First-principles data

| Crystal | Symmetry | Case | Functional | Remark | Ionization potential [eV] |
|---|---|---|---|---|---|
| MnFe2F8 | I-42m, tetragonal | (101) face, slab thickness = 13.0 Å | HISS | not the ground state; doubtful: this k-mesh is coarse for a metal | 10.0 |
| Ge2SeTe | Pmc21, orthorhombic | freestanding sheet, layer count 1 | r²SCAN+rVV10 | doubtful | 4.4 |
| CaAuAs | P63mc, hexagonal | (11-20) face, slab thickness = 6.6 Å | HISS | - | 4.9 |
| In4AlP4Sb | Cm, monoclinic | (11-20) face, slab thickness = 4.2 Å | HLE17 | - | 6.6 |